AlN (P63mc), ordered alloy with Mg on 1 of 8 Al sites, wurtzite structure, neutral Al7MgN8 cell of symmetry P3m1, in tension along [0001], other stresses relaxed
functional: r2SCAN
lateral strain ε<sub>lat</sub> normal to the plane containing the load axis and [2-1-10] at 1% longitudinal tensile strain: -0.2 %
lateral strain ε<sub>lat</sub> normal to the plane containing the load axis and [2-1-10] at 2.5% longitudinal tensile strain: -0.5 %
lateral strain ε<sub>lat</sub> normal to the plane containing the load axis and [2-1-10] at 5% longitudinal tensile strain: -1.0 %
lateral strain ε<sub>lat</sub> normal to the plane containing the load axis and [2-1-10] at 7.5% longitudinal tensile strain: -1.3 %
lateral strain ε<sub>lat</sub> normal to the plane containing the load axis and [2-1-10] at 10% longitudinal tensile strain: -1.5 %
lateral strain ε<sub>lat</sub> normal to the plane containing the load axis and [2-1-10] at 12.5% longitudinal tensile strain: -1.7 %

Si (Fd-3m, no. 227), ordered alloy with Sn substituting for 1 of 16 Si atoms, neutral Si15Sn cell of symmetry F-43m, in tension along [111], other stresses relaxed
functional: r2SCAN
lateral strain ε<sub>lat</sub> normal to the plane containing the load axis and [1-10] at 1% longitudinal tensile strain: -0.2 %
lateral strain ε<sub>lat</sub> normal to the plane containing the load axis and [1-10] at 2.5% longitudinal tensile strain: -0.4 %
lateral strain ε<sub>lat</sub> normal to the plane containing the load axis and [1-10] at 5% longitudinal tensile strain: -0.7 %
lateral strain ε<sub>lat</sub> normal to the plane containing the load axis and [1-10] at 7.5% longitudinal tensile strain: -1.0 %
lateral strain ε<sub>lat</sub> normal to the plane containing the load axis and [1-10] at 10% longitudinal tensile strain: -1.3 %
lateral strain ε<sub>lat</sub> normal to the plane containing the load axis and [1-10] at 12.5% longitudinal tensile strain: -1.5 %